DFT results

We ran B2GP-PLYP-D3(BJ)//ωB97X-D3(BJ) on the gas-phase dissociative ionization e⁻ + MoCp(CO)2(NO) → MoCp(CO)2 + NO⁺ + 2 e⁻ (remark: not checked against measurements) and found that its thermochemical reaction threshold ΔE(0 K) is 13.35 eV.
When the SbCl$_2$(PH$_3$) + Cl⁻ channel of DEA to gaseous SbCl$_3$(PH$_3$) is calculated with PBE0-D3(BJ)//ωB97X-D3(BJ) (remark: not checked against measurements), the thermochemical reaction threshold ΔE(0 K) is -0.14 eV.